DFT results

r2SCAN+rVV10 predicts that the reaction In-O-H* + SiMe3(NMe2) → In-O-SiMe3* + HNMe2 (next cycle's ligand exchange; following O-H* + InMe3 → O-InMe2* + CH4 and then O-InMe2* + H2O → O-InMe(OH)* + CH4 and then O-InMe(OH)* + H2O → O-In(OH)2* + CH4; the grafted In is bonded to one O and one OH of the surface) on (101) surface of α-cristobalite SiO2 with 4.9 Q³ silanols per nm² (1.63 nm² cell) (remark: not checked against measurements; the starting surface has a lower form) has a ΔE_ads of the pre-reaction complex (negative when bound) of -0.91 eV, an energy of the separated products relative to the separated reactants of -0.80 eV, a reaction energy at the best site found, after byproduct desorption and relative to the separated reactants of -0.93 eV, a reaction energy from isolated reactants to adsorbed products (before desorption) of -1.67 eV and a volatile by-product desorption energy of 0.87 eV. RPBE//r2SCAN+rVV10 gives the reaction O-H* + Al(iBu)3 → O-Al(iBu)2* + isobutane (first ligand exchange) on (0001) surface of α-Al2O3, hydroxylated with 15.3 bridging OH per nm² (1.37 nm² cell) (remark: not checked against measurements) a ΔE_ads of the pre-reaction complex (negative when bound) of 0.58 eV, an energy of the separated products relative to the separated reactants of -1.48 eV, a reaction energy at the best site found, after byproduct desorption and relative to the separated reactants of -1.60 eV, a reaction energy from isolated reactants to adsorbed products (before desorption) of -1.22 eV and a volatile by-product desorption energy of -0.26 eV. RPBE//r2SCAN+rVV10 predicts that the etch step (*Si)2(*SiH)SiH + H2O2(g) → (*Si)2SiH(OH) + *SiH(OH) (H2O2 breaking the Si-Si dimer bond; biaxially strained by -2%) on dimerized Si(100)-(2×1) with one terminal Si-H bond per dimer atom (1.14 nm² cell) (remark: not checked against measurements) has a ΔE_ads prior to reaction (< 0 when bound) of 0.11 eV and a reaction energy from separated reactants to product of -4.27 eV. rev-vdW-DF2//r2SCAN+rVV10 gives the reaction N-H* + BMe3 → N-BMe2* + CH4 (first ligand exchange) on (0001)-oriented beta-Si3N4 with surface concentrations of 6.0 NH2/nm2 and 6.0 NH/nm2 (1.50 nm² cell) (remark: not checked against measurements) a ΔE_ads of the pre-reaction complex (negative when bound) of -0.82 eV, an energy of the separated products relative to the separated reactants of -1.39 eV, a reaction energy from isolated reactants to adsorbed products (before desorption) of -1.50 eV and a volatile by-product desorption energy of 0.11 eV. ωB97M-V//r2SCAN+rVV10 gives the reaction H(g) + SiH3* → SiH2* + H2(g) (abstraction by a radical) at a surface C atom on otherwise H-covered diamond(110) (a neighbouring C bears H, 1.07 nm² cell) (remark: not checked against measurements) an adsorption energy of the reactant before it reacts (negative values mean binding) of 0.07 eV, an overall reaction energy, from separated reactants to separated products of -0.65 eV, a reaction energy from separated reactants to adsorbed products, before desorption of -0.73 eV and an energy of desorption of the gaseous product of 0.07 eV. r2SCAN+rVV10 gives the etch step (*Ge)2(*GeI)GeI + Br(g) → (*Ge)2GeIBr + *GeI• (Br• breaking the Ge-Ge dimer bond) on Ge(100)(2×1)-I, one I atop each dimer atom (1.28 nm² cell) (remark: not checked against measurements; the radical is already chemically bound; without the halogen atom's spin-orbit coupling) a ΔE_ads before reaction (negative if bound) of -0.65 eV. RPBE//r2SCAN+rVV10 predicts that the reaction O-H* + Sn(iPr)(NMe2)3 → O-Sn(iPr)(NMe2)2* + HNMe2 (first ligand exchange) on hydroxylated β-Ga2O3(010) with 5.8 terminal and 5.8 bridging OH/nm² (1.37 nm² cell) (remark: not checked against measurements) has an adsorption energy of the reactant before it reacts (negative values mean binding) of 0.64 eV, an overall reaction energy, from separated reactants to separated products of -0.16 eV, an E(separated products, best site found) − E(separated reactants) of 0.85 eV, a reaction energy from separated reactants to adsorbed products, before desorption of 0.70 eV and an energy of desorption of the gaseous product of -0.87 eV. r2SCAN+rVV10 predicts that the etch step (*Ge)2(*GeH)Si(OH) + H2O(g) → (*Ge)2Si(OH)2 + *GeH2 (H2O breaking the Si-Ge dimer bond) on Si0.5Ge0.5(100) fully covered by OH–Si–Ge–H dimers, with the adsorbates on alternating sides of the row (at the Si that starts bonded to O at 1.66, Ge at 2.39, Ge at 2.39 and Ge at 2.46 Å, whose 2.46 Å bond breaks, 1.22 nm² cell) (remark: not checked against measurements; one random arrangement of the alloy) has a ΔE_ads prior to reaction (< 0 when bound) of -0.61 eV, a reaction energy from separated reactants to product of -0.98 eV and an energy change on forming the product from the separated reactants at the most favourable site identified of -1.07 eV.